Simulation summary

Be on Ga's site next to a vacancy of As in zinc-blende GaAs (space group F-43m) (charge +1, spin 1/2, about Cs symmetry, nucleus: As with 4 Ga at 2.45 to 2.47 Å, 2.46 Å from the atom with the most spin, mean of 2 alike) was studied in DFT-HSE06 (remark: this charge is never the stable one; the isotropic part lacks core polarization; in a test radical the isotropic part was over 25% off the all-electron value), where its ⁷⁵As principal hyperfine coupling constant of smallest magnitude equals 17.2 MHz, its arsenic-75 hyperfine tensor eigenvalue with the middle absolute value equals 20.7 MHz and its principal HFCC A(⁷⁵As), greatest in magnitude equals 56.7 MHz.